Simulation summary

With vdW-DF3-opt2, we obtain for Ag4CuS2(0001) surface (space group R-3m, No. 166) (d_slab = 21.3 Å) a work function φ of 4.88 eV.
Calculations on the (10-10) surface of Rh2Pt7 (space group P-31m) (12.4 Å film) with HSE yield a work function φ of 5.07 eV.
With r²SCAN, we obtain for a (100) slab of In3Ru (thickness ~10 Å, Al replacing the outermost In atoms) a work function φ of 4.32 eV.
Calculations on Ag2In2Sn(101) surface (space group P4/mbm, No. 127) (d_slab = 9.1 Å) with HSE yield a work function φ of 3.98 eV.
Calculations on BaMgSi(010) surface (space group Pnma, No. 62) (d_slab = 7.1 Å) with PBEsol+D3 yield a work function φ of 2.63 eV.
With r²SCAN, we obtain for the (101) surface of WPt3Cu2 (space group P4/mmm) (10.7 Å film) a work function φ of 4.99 eV.
Calculations on Co5Fe(101) surface (space group P4/mmm, No. 123) (d_slab = 14.3 Å) with r²SCAN yield a work function φ of 4.58 eV.
Calculations on HfNbNiSi2(010) surface (space group C2/m, No. 12) (d_slab = 7.6 Å) with GGA-PBEsol yield a work function φ of 4.38 eV.
Calculations on AgBa2Cu(11-20) surface (space group R3m, No. 160) (d_slab = 9.2 Å) with r²SCAN+SOC yield a work function φ of 2.51 eV.
Calculations on InSn3(0001) surface (space group P63/mmc, No. 194) (d_slab = 8.2 Å) with HSE yield a work function φ of 3.75 eV.
Calculations on an ultrathin sheet of Pt2Se8SnTa (space group Pm, No. 6) (2-layer-thick film) with r²SCAN yield a work function φ of 5.07 eV.
Calculations on Au2BaGaMg(100) surface (space group I-4m2, No. 119) (d_slab = 8.9 Å) with vdW-DF-C09 yield a work function φ of 2.81 eV.